DFT results

Sc2S3 (space group C2/c) | PBEsol (remark: without LO-TO splitting) | highest zone-center phonon 356 cm⁻¹
Sc4As3S (space group Cmmm), ε_biax = +2% in the (001) plane, all other strains zero | HISS | density of states within about 0.2 eV of the Fermi level 0.207 states/eV per atom | energy relative to the unstrained cell 11.36 meV/atom | mean in-plane stress, positive in tension 4.420 GPa
RuPSe (space group P21/c), biaxially strained by +2.25% in the (001) plane | BLYP | energy relative to the unstrained cell 16.60 meV/atom | mean in-plane stress, positive in tension 6.191 GPa
15R-SiC (space group R3m), +0.8% uniaxial strain along [11-20] | r2SCAN | lowest optical phonon at the zone centre (negative if imaginary) 169.8 cm⁻¹
Sr2IrCuN2 (space group Pmmm) | r2SCAN (remark: without LO-TO splitting) | highest zone-center phonon 853 cm⁻¹
W4Mo (space group Fmmm), ε_[010] = +1.6%, uniaxial | r2SCAN | longest distance from Mo to its first shell of neighbours 2.768 Å | mean transverse strain -0.443 %
Co4NiPtGa6 (space group I4/mmm), pressure: 5 GPa | r2SCAN | calculated band gap 0.0 eV
Cd3MgSSe3 (space group Pm) | r2SCAN | lattice constant a 6.939 Å | lattice constant b 4.256 Å | lattice constant c 7.385 Å | density 4.801 g/cm³ | mean distance to the nearest neighbour 2.571 Å | β of the conventional cell 90.18 °
TaCdI4 (space group C2/m) | r²SCAN+D3(BJ) (remark: doubtful: the cells may be in different spin or electronic states, so their differences needn't come from the stated change) | lowest optical phonon at the zone centre (negative if imaginary) 44.68 cm⁻¹
Ba4PbO5 (space group I4), biaxially strained by +1% in the (001) plane | PBEsol | energy relative to the unstrained cell 1.684 meV/atom | mean in-plane stress, positive in tension 1.321 GPa
Zn2InN (space group P63/mmc) | rMS-RPBEl | density of states within about 0.2 eV of the Fermi level 0.377 states/eV per atom
Ba2Ag5BiS6 (space group C2/m) | r2SCAN | calculated band gap 1.5 eV